DFT results

Formula; Space group; Case; Functional; Remark; Result
TaFeAs; #62; -; PBEsol; -; electronic DOS in a window of about ±0.4 eV centered on the Fermi energy 0.548 states/eV per atom
Nb2GaC; #166; -; PBEsol; -; electronic DOS in a window of about ±0.4 eV centered on the Fermi energy 0.462 states/eV per atom
Ti5Ge2Bi; #69; zinc atom occupying a germanium lattice site, 1 in 8; HSE06; -; electronic DOS in a window of about ±0.4 eV centered on the Fermi energy 0.711 states/eV per atom
Sn4GeSi9; Cm; neutral Sn vacancy (site 1 of 4), 42-atom cell; HSE06; -; electronic DOS in a window of about ±0.4 eV centered on the Fermi energy 0.130 states/eV per atom
RhIn5; #140; lead atom occupying an indium lattice site (10-fold site), 1 in 20; OFR2; doubtful; electronic DOS in a window of about ±0.4 eV centered on the Fermi energy 0.397 states/eV per atom
La2Y2Zn3Ga; #160; -; PBEsol; -; "electronic DOS in a window of about ±0.4 eV centered on the Fermi energy 0.907 states/eV per atom; GH 28.79 GPa; VRH Young's modulus 74.37 GPa; highest zone-center phonon frequency of the computed cell 144.1 cm-1; E_mix (ref. La4Zn3Ga and Y4Zn3Ga, both R-3m) 21.34 meV/atom; Poisson's ratio (Voigt–Reuss–Hill average) 0.291"
ZrCu4Al8; Immm; neutral Al vacancy (12-fold site), 26-atom cell; PBEsol; -; electronic DOS in a window of about ±0.4 eV centered on the Fermi energy 0.289 states/eV per atom
ScZr9Al2; #123; neutral native aluminum interstitial, 24-atom cell; r2SCAN; -; electronic DOS in a window of about ±0.4 eV centered on the Fermi energy 0.940 states/eV per atom